Calculated properties

r²SCAN+U gives the (010) surface of MoLaO₃ (Pnma) (remark: may be polar) a surface energy σ of 1.75 J/m2. r²SCAN+rVV10 gives Zr₂CrAsSe₄ (P3m1) (remark: the magnetic order is undecided) a net magnetization of 0.36 μ_B/atom. r2SCAN gives the (110) surface of L21 AlHfCo₂ a surface energy σ of 2.37 J/m2. r2SCAN gives Sn₂ZnAu₂Cu₂Ni₂Ba (P2₁/m) an E_form of -0.30 eV/atom. r²SCAN+rVV10 predicts that TiPdS₂ (Pnma) has a theoretical density of 5.75 g/cm³, a decomposition energy (negative if stable) of 98 meV per atom, a cohesion energy of 4.96 eV/atom and a Fermi-level density of states of 0.23 per eV per atom. r2SCAN gives BaSiBi2 (C2/c) a theoretical density of 7.24 g/cm³, a decomposition energy (negative if stable) of 220 meV per atom, a cohesion energy of 3.20 eV/atom and a Fermi-level density of states of 0.38 per eV per atom. r2SCAN predicts that the (12̄0) surface of Al₁₁Mn₄ (P1̄) has a work function of 4.22 eV. r²SCAN+rVV10 gives Cs2Ag2HgZnAs2 (C2/m) an atomic volume of 32.2 Å³/atom.